Simulation summary

Q: What does HSE06-D3(BJ)//r2SCAN+rVV10 give for the reaction SiH3Cl(g) → SiH3* + Cl* (dissociative adsorption) at neighbouring atoms of two dimers in one row (bare Si and bare Si) on H-terminated Si(001)-(2×1) except at the reaction site (surface cell area 2.36 nm²) (remark: not checked against measurements)?
A: The adsorption energy before reaction (negative if bound) is -0.46 eV and the reaction energy (from the separated reactants to the product) is -2.72 eV.

Q: What does r2SCAN+rVV10 give for the etch step (*O)3SiBr + HCl(g) → (*O)2SiBrCl + *OH (HCl breaking the Si-O back bond) on single-silanol-terminated (101) surface of α-cristobalite SiO₂ with a hydroxyl density of 4.9 nm⁻² (1.63 nm² supercell) (remark: not checked against measurements)?
A: The adsorption energy before reaction (negative if bound) is -0.34 eV, the reaction energy (from the separated reactants to the product) is 0.91 eV and the reaction energy (from the separated reactants to the product, at the best site found) is 0.08 eV.

Task: estimate the rev-vdW-DF2//r2SCAN+rVV10 result for the reaction SiH2Cl2(g) → SiHCl2* + H* (dissociative adsorption) at neighbouring atoms of two dimers in one row (bare Ge and bare Ge) on bare Si(001)-2×1 surface (surface cell area 2.36 nm²) (remark: not checked against measurements).
Answer: adsorption energy before reaction (negative if bound) -0.44 eV